First-principles data

Q: What does r2SCAN+rVV10 give for a slab model of the orthorhombic Pca21 HfO$_{2}$ (011) surface (free-standing, 8 cation layers) (polar along c, added F⁻/H⁺ ion pairs at 1 per 37 Å² cell, anion on the positive face and cation on the negative) (remark: not checked against measurements)?
A: The effective coordination number (ECoN) of cation layer 7 from the positive polar face is 6.9 and the effective coordination number (ECoN) of cation layer 8 from the positive polar face is 5.3.